Computed values

crystal	functional	remark	result
LiCl(100) [Fm-3m] covered by CaO2H2(0001) [P-3m1]	r2SCAN+rVV10	-	work of separation per unit area 0.231 J m⁻²; shortest distance across the interface 2.36 Å; interfacial dipole energy -0.384 eV
Sb(0001) [R-3m] covered by YGa2(0001) [P6/mmm], fit 2	r2SCAN+rVV10	-	work of separation per unit area 1.79 J m⁻²; shortest distance across the interface 3.15 Å; work function difference (YGa2 minus Sb) -0.999 eV
CoAl(110) [Pm-3m] covered by Al(110) [Fm-3m]	r2SCAN+rVV10	-	work of separation per unit area 3.69 J m⁻²; shortest distance across the interface 2.41 Å; work function difference (Al minus CoAl) -0.814 eV
Ba2ZnN2(001) [I4/mmm] covered by PbSe(100) [Fm-3m]	r2SCAN+rVV10	-	work of separation per unit area 0.986 J m⁻²; shortest distance across the interface 2.64 Å; interfacial dipole energy 3.08 eV
R-3m CaCN2(01-12) on P63mc ZnO(11-20)	r2SCAN+rVV10	-	work of separation per unit area 0.817 J m⁻²; shortest distance across the interface 2.02 Å; interfacial dipole energy -0.833 eV
Ag(110) [Fm-3m] covered by YbSi2(11-20) [P6/mmm]	r2SCAN+rVV10	-	work of separation per unit area 1.79 J m⁻²; shortest distance across the interface 2.40 Å; work function difference (YbSi2 minus Ag) -0.264 eV
Cu2O(110) [Pn-3m] covered by LaInO3(001) [Pnma]	r2SCAN+rVV10	-	work of separation per unit area 1.45 J m⁻²; shortest distance across the interface 1.84 Å; interfacial dipole energy -1.16 eV
Au(100) [Fm-3m] covered by FePd(100) [P4/mmm], fit 2	r2SCAN+rVV10	-	work of separation per unit area 3.04 J m⁻²; shortest distance across the interface 2.62 Å; work function difference (FePd minus Au) -1.11 eV
I4/mmm BaO2(001) on Cmc21 ZrGeTe4(010)	r2SCAN+rVV10	-	work of separation per unit area 0.212 J m⁻²; shortest distance across the interface 2.86 Å; interfacial dipole energy -0.322 eV
P-3m1 La2O2S(0001) on R-3c Al2O3(0001)	r2SCAN+rVV10	-	work of separation per unit area 1.77 J m⁻²; shortest distance across the interface 1.79 Å; interfacial dipole energy -0.855 eV
Fm-3m ThP(100) on Pm-3m Ti3AlC(100)	r2SCAN+rVV10	-	work of separation per unit area 2.83 J m⁻²; shortest distance across the interface 2.43 Å; work function difference (ThP minus Ti3AlC) -1.46 eV
K2PdCl4(100) [P4/mmm] covered by Nd2O2Se(0001) [P-3m1], fit 2	r2SCAN+rVV10	-	work of separation per unit area 0.252 J m⁻²; shortest distance across the interface 2.44 Å; interfacial dipole energy 1.86 eV
I4/mmm In(101) on Fd-3m TiW(111) [bcc (111)]	r2SCAN+rVV10	-	work of separation per unit area 3.07 J m⁻²; shortest distance across the interface 2.82 Å; work function difference (In minus TiW) 0.593 eV
Ru2B3(10-12) [P6_3/mmc] covered by Bi(01-12) [R-3m]	r2SCAN+rVV10	-	work of separation per unit area 1.84 J m⁻²; shortest distance across the interface 2.43 Å; work function difference (Bi minus Ru2B3) -1.29 eV
Ti3AlN(111) [Pm-3m] covered by Au(111) [Fm-3m]	r2SCAN+rVV10	-	work of separation per unit area 4.12 J m⁻²; shortest distance across the interface 2.69 Å; work function difference (Au minus Ti3AlN) 0.529 eV
MoS2(0001) [P6_3/mmc] covered by KPrS2(0001) [R-3m]	r2SCAN+rVV10	-	work of separation per unit area 0.253 J m⁻²; shortest distance across the interface 3.23 Å; interfacial dipole energy -2.02 eV
Pm-3m Ni3Si(100) on Fm-3m TaN(100)	r2SCAN+rVV10	-	work of separation per unit area 3.55 J m⁻²; shortest distance across the interface 2.08 Å; work function difference (Ni3Si minus TaN) 1.87 eV
AlTaO4(001) [Pbcn] covered by TiO2(101) [P4_2/mnm], fit 3	r2SCAN+rVV10	-	work of separation per unit area 2.93 J m⁻²; shortest distance across the interface 1.88 Å; interfacial dipole energy -0.683 eV
SiGe(110) [F-43m] covered by CoSi2(110) [Fm-3m], fit 2	r2SCAN+rVV10	this method failed a lab check: work of separation	work of separation per unit area 2.52 J m⁻²
MoSe2(0001) [P6_3/mmc] covered by ZnTe(111)B [F-43m], fit 2	r2SCAN+rVV10	-	work of separation per unit area 0.303 J m⁻²; shortest distance across the interface 2.64 Å; interfacial dipole energy 1.14 eV
ZnTe(100) [F-43m] covered by Rh2S3(100) [Pbcn]	r2SCAN+rVV10	-	work of separation per unit area 1.08 J m⁻²; shortest distance across the interface 2.44 Å; interfacial dipole energy 0.499 eV
SnO2(100) [P4_2/mnm] covered by Y6WO12(01-12) [R-3]	r2SCAN+rVV10	-	work of separation per unit area 1.30 J m⁻²; shortest distance across the interface 2.00 Å; interfacial dipole energy -0.739 eV
SnS(100) [Pnma] covered by Ag(110) [Fm-3m]	r2SCAN+rVV10	this method failed a lab check: work of separation	work of separation per unit area 0.892 J m⁻²
Pbcn Mo2C(101) on R-3m KHoS2(0001)	r2SCAN+rVV10	this method failed a lab check: work of separation	work of separation per unit area 0.739 J m⁻²
HfO2(100) [P4_2/nmc] covered by Ni3Sn4(001) [C2/m]	r2SCAN+rVV10	this method failed a lab check: work of separation	work of separation per unit area 0.930 J m⁻²
V6Si5(010) [Ibam] covered by Ir(111) [Fm-3m], fit 2	r2SCAN+rVV10	-	work of separation per unit area 5.29 J m⁻²; shortest distance across the interface 2.27 Å; work function difference (Ir minus V6Si5) 0.800 eV
Nb(110)/Sn-terminated Zr2SnC(0001) interface	r2SCAN+rVV10	-	interface separation energy 3.32 J m⁻²; work of adhesion (capped at twice the metal surface energy) 3.32 J m⁻²; angle of contact 70.2 degrees; interfacial separation 2.38 Å
I41/amd YSi2(001) on Pm-3m ThRh3(100)	r2SCAN+rVV10	-	work of separation per unit area 6.34 J m⁻²; shortest distance across the interface 2.31 Å; work function difference (YSi2 minus ThRh3) -0.161 eV
Fm-3m Ag(111) on Fd-3m Ca2Ta2O7(110)	r2SCAN+rVV10	this method failed a lab check: work of separation	work of separation per unit area 0.485 J m⁻²
TaN(100) [Fm-3m] covered by TiO(20-1) [C2/m]	r2SCAN+rVV10	-	work of separation per unit area 1.84 J m⁻²; shortest distance across the interface 2.09 Å; work function difference (TiO minus TaN) -0.240 eV
ZrMo2(111) [Fd-3m] covered by Ti2AlN(0001) [P6_3/mmc]	r2SCAN+rVV10	-	work of separation per unit area 5.68 J m⁻²; shortest distance across the interface 2.78 Å; work function difference (Ti2AlN minus ZrMo2) 0.212 eV
Sr3V2O8(0001) [R-3m] covered by Ba3As2O8(0001) [R-3m]	r2SCAN+rVV10	-	work of separation per unit area 1.54 J m⁻²; shortest distance across the interface 2.66 Å; interfacial dipole energy -0.230 eV